CH2CHCC adsorbed on Mo(321) by rev-vdW-DF2 -> minimum adsorbate–surface C–Mo distance 2.04 Å, minimum adsorbate–surface H–Mo distance 2.16 Å, maximum C-C bond length within the adsorbate 1.46 Å, longest C-H bond length in the adsorbate 1.13 Å